Simulation summary

* Ga₂SnO₄ (Ama2): r²SCAN calculated E_gap 3.5 eV
* Tl₂SnO₃ (Pnma): r²SCAN volume 18 Å^3/atom
* CuNb₂O₆ (Pbcn): HSE06, on the structure from r²SCAN+U optical dielectric constant 4.98
* PrZnSbO (P4/nmm): HSE06 ρ 6.73 g/cc, formation energy with respect to competing phases -66 meV per atom